Computed values

OFR2 gives Hf2N3Sc (P-3m1) (remark: doubtful: it includes the strain energy of another functional's geometry) an E_f of -2.10 eV atom⁻¹. r2SCAN gives the neutral nickel vacancy in Al3Ni2Ta (P4/mmm) (24-atom cell) a mean outward NN displacement Δr around the defect of -0.057 Å and a maximum atomic displacement in the host lattice of 0.061 Å.